Computed values

| Crystal | Space group | Case | Method | Remark | Lattice thermal conductivity at 200 K [W/(m K)] | Lattice thermal conductivity at 400 K [W/(m K)] | Lattice thermal conductivity at 600 K [W/(m K)] |
|---|---|---|---|---|---|---|---|
| 4H-SiC | P63mc | Ge on C's site, 4H polytype, hexagonal (h) C site, charge +1, 1 unpaired electron, no free-carrier scattering, 1e20 defects/cm³, averaged over directions | r2SCAN + T-matrix and Boltzmann transport | this method missed its lab check on dopants that give free carriers; the defect's scattering is probably a little low; leaves out scattering by the defect's spin or reorientation; rough, as its electronic state depends on the k-points | 236 | 113 | 79.2 |
| indium gallium zinc oxide (ZnInGaO4) | R3m, No. 160 | Pt replacing Zn, ordered cell, q = +2, 2 unpaired spins, no phonon-electron scattering, n_def = 1e20 cm⁻³, isotropic average | HSE06 (partly with r2SCAN force constants) + T-matrix and Boltzmann transport | the same calculation in r2SCAN missed its lab check on dopants that give free carriers; the defect's scattering is probably a little low; leaves out scattering by the defect's spin or reorientation; the real, disordered material conducts heat much less well | 23.0 | 12.0 | 8.32 |